{"formula": "Au1 Bi4 Pd2", "sg": "R-3m, No. 166", "case": "neutral missing palladium atom (V_Pd), vs. pure elements, 28 atoms/cell", "xc": "SevenNet-l3i5 (machine-learned potential)", "formation energy E_f [eV]": 0.8}
{"formula": "Cu1 Rb2 S4 Ta1", "sg": "Fddd, No. 70", "case": "neutral missing sulfur atom (V_S), vs. pure elements, 32 atoms/cell", "xc": "PBEsol", "formation energy E_f [eV]": 3.6}
{"formula": "Bi1 F2 O2 Y1", "sg": "P-4m2, No. 115", "case": "neutral interstitial oxygen (O_i), vs. pure elements, 24 atoms/cell", "xc": "LDA", "remark": "doubtful: it includes the strain energy of another functional's geometry", "formation energy E_f [eV]": 0.5}
{"formula": "I4 S1 Tl6", "sg": "P4/mnc, No. 128", "case": "neutral missing thallium atom (V_Tl) (site 2 of 2), vs. pure elements, 44 atoms/cell", "xc": "PET-OMat-S (machine-learned potential)", "formation energy E_f [eV]": 1.0}